Simulation summary

1. solid Fe(C5H4F)2 (C5H4F has SMILES Fc1cc[cH-]c1), molecular crystal, space group P21/c, 4 formula units per primitive cell: rev-vdW-DF2 average iron–carbon bond length 2.035 angstrom, intermolecular d<sub>min</sub>(C···H) 2.89 angstrom, intermolecular d<sub>min</sub>(F···H) 2.58 angstrom, shortest nonbonded C...C distance between molecules 3.49 angstrom, intermolecular d<sub>min</sub>(Fe···C) 4.21 angstrom